Simulation summary

At the r2SCAN level, a S-on-Te substitution in Sc4As3Te (Cmmm) (on 1 of 4 sublattice sites) shows a length of lattice vector a of 7.840 Å, a b of 11.08 Å, a c-axis length of 3.909 Å, an average distance from the dopant site to its 6 nearest neighbors of 2.733 Å and a change in cell volume per atom of -2.117 %.
At the HISS level, neutral In on the Sc site in Sc2Pt2In (P4/mbm) (30-site supercell) shows a DOS near EF (about ±0.4 eV) of 0.435 states/eV per atom.
At the HSE06 level, the KGeNO (100) surface (Pca2_1) (14.4 Å thick layer) shows an ionization potential (IP) of 5.48 eV.
According to BLYP, CaRh2GaSi (I4mm) has a DOS near EF (about ±0.4 eV) of 0.401 states/eV per atom.
According to MACE-MPA-0 (machine-learned potential), the (100) surface of Ag2In (Pnma) (11.9 Å film) has a surface energy σ of 0.64 J m⁻².
According to PET-OMat-S (machine-learned potential), a neutral Li interstitial in Ba2SiS4 (barium thiosilicate) (P2_1/m) (28-site supercell, all Δμ = 0 relative to the elemental phases) has a formation enthalpy of -0.37 eV.
At the LDA level, Al substituting for Zn (site 1 of 2) in CdZn2Se3 (P3m1) (1 in 8) shows a calculated largest gap near EF of 0.397 eV and a calculated gap between the highest occupied and lowest unoccupied levels of 0.000 eV.
At the PBEsol level, Zn substituting for Mo in scheelite-type SrMoO4 (I41/a) (1 in 8) shows a total spin moment per cell of 4 μ_B and a largest atomic spin magnetic moment of 0.740 μ_B.